DFT results

Calculations on an In atom (bonded to 7 O; to 6 O without the defect; 2.40 Å from the defect) at interstitial H (charge -1; as a hydroxyl; nearest metals Ga at 2.4 Å, In at 2.4 Å, Zn at 2.6 Å, In at 2.8 Å and In at 3.1 Å) in amorphous mixed oxide of indium, gallium and zinc in the atomic proportions 10:1:1 with DFT-r2SCAN (remark: not checked against measurements; a learned potential made the glass; metals trap two of the electrons, and in HSE06 such forms are almost never as stable as charge +1; includes a lasting rearrangement of the glass; without the cell's charged background, about 0.2 eV higher per unit of positive charge; with the core hole its sign may differ) yield an initial-state In 1s binding energy relative to the average for indium in the defect-free film of 0.37 eV and a change in the atom's initial-state In 1s binding energy on introducing the defect of 0.19 eV.
With r2SCAN+rVV10 on rev-vdW-DF2 geometries, we obtain for an ordered monolayer of the phosphonic acid C12H27O3P (R-PO(OH)2 → RPO3H* + ½ H2, R = dodecyl) on bare (100)-oriented copper surface (molecules packed at 3.94 per nm², 1 to a cell) (remark: not checked against measurements) a ΔE_rxn per molecule (vs uncoated surface + gas, negative if favourable) of -2.86 eV and a substrate work function before coating of 4.69 eV.
Calculations on HfN in Fm-3m (in tension along [100], other stresses relaxed) with DFT-PBEsol (remark: the same calculation in r2SCAN missed its lab check; in r2SCAN an instability sets in before the peak) yield an ideal tensile strength (ITS, first local maximum in true stress) of 31.6 GPa.
With RPBE on r2SCAN geometries, we obtain for W migration by the vacancy mechanism in V2N in P-31m (on V's site, paired with a vacancy of V, rich limits set by the pure elements or spontaneous vacancies, ignoring other compounds) (remark: the same calculation in r2SCAN missed its lab check; a lower path may be missing; diffusion in real samples may be far faster) a diffusion activation energy at the equilibrium vacancy concentration under V-rich conditions of 5.55 eV and a diffusion activation energy at the equilibrium vacancy concentration under N-rich conditions of 4.28 eV.
Calculations on gaseous VI2 (name: vanadium diiodide) with CCSD(T)//ωB97X-D3(BJ) (remark: not checked against measurements; spin-contaminated) yield an adiabatic ionisation potential (AIP) of 8.51 eV.
Calculations on iPrOH adsorbed on hydroxylated rutile SnO2(110), with 4.7 terminal OH and 4.7 bridging OH per nm² (0.78 intact molecules per nm²) with r2SCAN+rVV10 yield a surface preparation energy (distortion to the adsorption geometry) of 0.14 eV, an adsorbate distortion energy of 0.02 eV, an adsorbate-surface interaction energy E_int at the adsorbed geometry of -0.96 eV and a nonlocal dispersion contribution to the adsorption energy of -0.27 eV.
With harmonic transition-state theory on r2SCAN+rVV10//rev-vdW-DF2, we obtain for the reaction iPr-dad* → 2 CH3CH(CH3)NCH* on Al/Co-terminated CoAl(110) (iPr-dad: 1,4-diisopropyl-1,4-diazabutadiene) (remark: the same calculation in rev-vdW-DF2 missed its lab check on barriers; the slab's lower magnetic state isn't used) a log10 of the rate constant of the forward reaction in s⁻¹ at 200 °C of 10.5, a log10 of the rate constant of the forward reaction in s⁻¹ at 300 °C of 11.0, a log10 of the rate constant of the forward reaction in s⁻¹ at 400 °C of 11.4, a 300 °C reverse rate constant per site at unit coverages, log10(k/s⁻¹) of 3.4 and a common logarithm of the reaction probability per molecule striking the surface from the gas at 300 °C of 0.0.
Calculations on the reaction RhCp(CO)2* → RhCp(CO)* + CO* on Rh(111) precovered with 12.7 H per nm² (periodic surface cell of 1.57 square nanometres) with RPBE//rev-vdW-DF2 yield an activation energy (E_a) relative to the adsorbed reactant state of 0.19 eV, a transition-state level on the energy profile, with the gas-phase reactant as zero of -0.52 eV and a ΔE_a,app (covered − clean), with gas-phase reference states of 0.87 eV.
With PBEsol on r2SCAN geometries, we obtain for slip by 1/6[11-2] on the (111) plane in cubic Al in Fm-3m (3% compressive strain normal to the plane, including the work done against the constant normal stress) (remark: not checked against measurements) an unstable SFE with out-of-plane relaxation only of 220 mJ/m² and a generalised stacking fault energy at complete slip, with relaxation restricted to the normal direction of 154 mJ/m².
With PBE0-D3(BJ)//ωB97X-D3(BJ), we obtain for the gas-phase dissociation Ru(CO)3(CNMe) → Ru(CO)3 + CNMe (CNMe: methyl isocyanide) (remark: not checked against measurements) a bond dissociation energy at 0 K of 2.09 eV.
With transition-state theory on RPBE//r2SCAN+rVV10, we obtain for the reaction SiH2* → SiH* + H* (decomposition of an adsorbed fragment; the group's H moves to a surface Ge atom that is bonded to its site) bridging neighbouring atoms of two dimers in one row (Ge and Ge) on clean Ge(001)-(2×1) apart from the reaction site (2.56 nm² simulation cell) (remark: r2SCAN+rVV10 missed its lab check on barriers) a log10 k (k in s⁻¹) at 300 °C of 3.7, a log10 k (k in s⁻¹) at 400 °C of 5.1 and a log10 k (k in s⁻¹) at 500 °C of 6.2.
With HSE06 (partly with r2SCAN force constants) + T-matrix and Boltzmann transport, we obtain for oxygen vacancies in monoclinic ZrO₂ in P2₁/c (fourfold-coordinated O site, +2 charge state, free-carrier scattering neglected, directionally averaged) (remark: the same calculation in r2SCAN missed its lab check on dopants that give free carriers; the defect's scattering is probably a little low; the host's anharmonic force constants fit less well than usual; a lower structure may have been missed; this charge state may not be the stable one) a n_defect for a 10% reduction in κ_L at 300 K of 5.8e+19 per cm³.